Calculated properties

Cm3Si2S8I in C2/c / DFT-r2SCAN / nearest neighbours (Si–S): 2.11 Å / nearest neighbours (Cm–S): 2.87 Å / nearest neighbours (Cm–I): 3.20 Å
Ag1 Cl6 Rb1 Y1 in C2, #5 / r2SCAN+rVV10 / nearest neighbours (Ag–Cl): 2.46 Å / nearest neighbours (Y–Cl): 2.57 Å / nearest neighbours (Rb–Cl): 3.23 Å
AgCrSe2 in P63/mmc / DFT-r2SCAN / nearest neighbours (Ag–Se): 2.48 Å / nearest neighbours (Cr–Se): 2.53 Å
Cu1 In2 Mg1 in P4mm, #99 / DFT-r2SCAN / nearest neighbours (Mg–Cu): 2.73 Å / nearest neighbours (Cu–In): 2.79 Å / nearest neighbours (In–In): 3.11 Å
F12 K2 Sr1 Zn3 in R-3m, #166 / DFT-r2SCAN / nearest neighbours (Zn–F): 1.87 Å / nearest neighbours (Sr–F): 2.56 Å / nearest neighbours (K–F): 2.58 Å
Al3 Cl12 Dy1 in P3112, #151 / r2SCAN+rVV10 / nearest neighbours (Al–Cl): 2.09 Å / nearest neighbours (Dy–Cl): 2.72 Å
Cd2 Cl6 In1 Tl1 in C2/c, #15 / r2SCAN+rVV10 / nearest neighbours (Cd–Cl): 2.48 Å / nearest neighbours (In–Cl): 3.05 Å / nearest neighbours (Tl–Cl): 3.18 Å
Ga3 Ru1 in P42/mnm, #136 / DFT-r2SCAN / nearest neighbours (Ru–Ga): 2.43 Å
Cl8 K3 Pu2 in Cmmm, #65 / r2SCAN+rVV10 / nearest neighbours (Pu–Cl): 2.88 Å / nearest neighbours (K–Cl): 3.04 Å
C8H20N14Ni in P-1, #2 / r2SCAN+rVV10 / nearest neighbours (N–H): 1.02 Å / nearest neighbours (C–H): 1.09 Å / nearest neighbours (N–N): 1.27 Å / nearest neighbours (C–N): 1.34 Å / nearest neighbours (Ni–N): 2.10 Å
Np3 O12 Te1 Tl2 in P-1, #2 / r2SCAN+U / nearest neighbours (Np–O): 1.89 Å / nearest neighbours (Te–O): 1.91 Å / nearest neighbours (Tl–O): 2.65 Å
SrMg5Ag2 in Immm / DFT-r2SCAN / nearest neighbours (Mg–Ag): 2.72 Å / nearest neighbours (Sr–Ag): 3.39 Å
B1 Te1 Zr3 in Cmcm, #63 / DFT-r2SCAN / nearest neighbours (Zr–B): 2.38 Å / nearest neighbours (Zr–Te): 2.95 Å
Cu3 O8 P2 in P-1, #2 / DFT-r2SCAN / nearest neighbours (P–O): 1.51 Å / nearest neighbours (Cu–O): 1.91 Å
Sr7Al4Ge9 in Fmm2 / DFT-r2SCAN / nearest neighbours (Al–Ge): 2.41 Å / nearest neighbours (Sr–Ge): 3.07 Å
Se2 Sn1 Sr1 in Pmc21, #26 / r2SCAN+rVV10 / nearest neighbours (Sn–Se): 2.61 Å / nearest neighbours (Sr–Se): 3.11 Å